First-principles data

1. Co<sub>2</sub>NbIn in P4/mmm, tetragonal: r²SCAN mean Bader basin volume (Co) 14.3 Å³, mean Bader basin volume (Nb) 13.8 Å³, mean Bader basin volume (In) 17.6 Å³
2. C5H18B9N in P-1: r2SCAN+rVV10 mean Bader basin volume (C) 10.8 Å³, mean Bader basin volume (H) 8.9 Å³, mean Bader basin volume (B) 5.8 Å³, mean Bader basin volume (N) 12.1 Å³